Calculated properties

ScCuSn (P6_3mc) (with the lattice vectors of ScPtSn) was studied in GGA-PBEsol (remark: doubtful), where its phonon contribution to the basal-plane electrical resistivity at 300 K equals 16.19 μΩ cm, its c-axis electron-phonon resistivity at 300 K equals 42.67 μΩ cm, its electron-phonon coupling strength λ equals 0.077 and its mean free path of electrons at 300 K equals 24.39 nm.